Calculated properties

[r2SCAN] La8MgAl7O24 [Pm-3m]: reflectance at 450 nm = 12 %, reflectance at 550 nm = 12 %, reflectance at 633 nm = 11 %, reflectance at 650 nm = 10 %
[r2SCAN+U] orthorhombic PrNiO3: reflectance at 450 nm = 12 %, reflectance at 550 nm = 15 %, reflectance at 633 nm = 21 %, reflectance at 650 nm = 23 %
[r2SCAN] ZrTiInN [P-3m1]: reflectance at 450 nm = 52 %, reflectance at 550 nm = 55 %, reflectance at 633 nm = 55 %, reflectance at 650 nm = 56 %
[r2SCAN] Cu1 Ge4 Ni3 Sr2 [P-4m2]: reflectance at 450 nm = 37 %, reflectance at 550 nm = 52 %, reflectance at 633 nm = 62 %, reflectance at 650 nm = 63 %
[r2SCAN] Al2 Au2 Y1 Zn1 [P-3m1]: reflectance at 450 nm = 50 %, reflectance at 550 nm = 53 %, reflectance at 633 nm = 62 %, reflectance at 650 nm = 63 %
[r2SCAN] Ni1 Pd1 Si1 [P-62m]: reflectance at 450 nm = 51 %, reflectance at 550 nm = 47 %, reflectance at 633 nm = 55 %, reflectance at 650 nm = 57 %
[r2SCAN+rVV10] BaSrSb2As2 [Pm]: reflectance at 450 nm = 41 %, reflectance at 550 nm = 49 %, reflectance at 633 nm = 51 %, reflectance at 650 nm = 52 %
[r2SCAN] Ba1 Cu2 Ga3 [Cmcm]: reflectance at 450 nm = 58 %, reflectance at 550 nm = 59 %, reflectance at 633 nm = 60 %, reflectance at 650 nm = 60 %
[r2SCAN] Ga1 Mg2 Zn1 [P4/mmm]: reflectance at 450 nm = 81 %, reflectance at 550 nm = 70 %, reflectance at 633 nm = 80 %, reflectance at 650 nm = 84 %
[r2SCAN] Hf1 Ni8 Sc3 [R3m]: reflectance at 450 nm = 56 %, reflectance at 550 nm = 63 %, reflectance at 633 nm = 73 %, reflectance at 650 nm = 75 %
[r2SCAN] YRhInAl4 [P4/mmm]: reflectance at 450 nm = 48 %, reflectance at 550 nm = 51 %, reflectance at 633 nm = 48 %, reflectance at 650 nm = 49 %
[r2SCAN] Sn1 Ta3 V8 [P3m1]: reflectance at 450 nm = 59 %, reflectance at 550 nm = 57 %, reflectance at 633 nm = 59 %, reflectance at 650 nm = 59 %
[r2SCAN+rVV10] Bi2 La1 Mg2 [P-3m1]: reflectance at 450 nm = 41 %, reflectance at 550 nm = 43 %, reflectance at 633 nm = 40 %, reflectance at 650 nm = 38 %
[r2SCAN] Ag1 Ga1 In1 Sn1 [Pmm2]: reflectance at 450 nm = 83 %, reflectance at 550 nm = 82 %, reflectance at 633 nm = 84 %, reflectance at 650 nm = 84 %
[r2SCAN] As2 Sb1 Zr5 [I4/mcm]: reflectance at 450 nm = 43 %, reflectance at 550 nm = 46 %, reflectance at 633 nm = 53 %, reflectance at 650 nm = 54 %
[r2SCAN] As1 Ba5 Ga5 [P-6m2]: reflectance at 450 nm = 48 %, reflectance at 550 nm = 47 %, reflectance at 633 nm = 53 %, reflectance at 650 nm = 54 %
[r2SCAN] Ga1 La1 Rh2 Sn1 [P4/nmm]: reflectance at 450 nm = 52 %, reflectance at 550 nm = 54 %, reflectance at 633 nm = 48 %, reflectance at 650 nm = 47 %
[r2SCAN] LaPtZnGe2 [P4/nmm]: reflectance at 450 nm = 51 %, reflectance at 550 nm = 51 %, reflectance at 633 nm = 50 %, reflectance at 650 nm = 50 %
[r2SCAN] In5 Ni2 Y4 [P2/m]: reflectance at 450 nm = 48 %, reflectance at 550 nm = 52 %, reflectance at 633 nm = 56 %, reflectance at 650 nm = 57 %
[r2SCAN] Au5 Ca6 Rh1 [Immm]: reflectance at 450 nm = 43 %, reflectance at 550 nm = 65 %, reflectance at 633 nm = 69 %, reflectance at 650 nm = 69 %
[r2SCAN+rVV10] Bi1 La1 Pd1 [P63/mmc]: reflectance at 450 nm = 42 %, reflectance at 550 nm = 45 %, reflectance at 633 nm = 51 %, reflectance at 650 nm = 51 %
[r2SCAN] rock-salt HfC [Fm-3m]: reflectance at 450 nm = 39 %, reflectance at 550 nm = 42 %, reflectance at 633 nm = 45 %, reflectance at 650 nm = 46 %
[r2SCAN] Be1 P1 Ta2 [P21/m]: reflectance at 450 nm = 51 %, reflectance at 550 nm = 53 %, reflectance at 633 nm = 52 %, reflectance at 650 nm = 52 %
[r2SCAN+rVV10] CaHf4Se8 [R-3m]: reflectance at 450 nm = 36 %, reflectance at 550 nm = 33 %, reflectance at 633 nm = 25 %, reflectance at 650 nm = 23 %
[r2SCAN] Pd6 Sb2 Si1 [P-62m]: reflectance at 450 nm = 52 %, reflectance at 550 nm = 61 %, reflectance at 633 nm = 60 %, reflectance at 650 nm = 59 %
[r2SCAN] Au1 La3 Rh8 [R-3m]: reflectance at 450 nm = 58 %, reflectance at 550 nm = 62 %, reflectance at 633 nm = 66 %, reflectance at 650 nm = 67 %
[r2SCAN] Pt6InGe [P4/mmm]: reflectance at 450 nm = 62 %, reflectance at 550 nm = 62 %, reflectance at 633 nm = 60 %, reflectance at 650 nm = 61 %
[r2SCAN+rVV10] CuIn3As2Se2 [P-4m2]: reflectance at 450 nm = 32 %, reflectance at 550 nm = 33 %, reflectance at 633 nm = 31 %, reflectance at 650 nm = 31 %
[r2SCAN+rVV10] Ca1 K8 Te6 [I-42m]: reflectance at 450 nm = 14 %, reflectance at 550 nm = 10 %, reflectance at 633 nm = 11 %, reflectance at 650 nm = 15 %
[r2SCAN] Al4 Au2 Ca1 Si1 [P4/nmm]: reflectance at 450 nm = 48 %, reflectance at 550 nm = 44 %, reflectance at 633 nm = 42 %, reflectance at 650 nm = 42 %
[r2SCAN] BaGa2Sn2 [I4/mmm]: reflectance at 450 nm = 63 %, reflectance at 550 nm = 60 %, reflectance at 633 nm = 60 %, reflectance at 650 nm = 60 %
[r2SCAN] Ga1 Hf4 Ru5 [P4/mmm]: reflectance at 450 nm = 47 %, reflectance at 550 nm = 48 %, reflectance at 633 nm = 50 %, reflectance at 650 nm = 52 %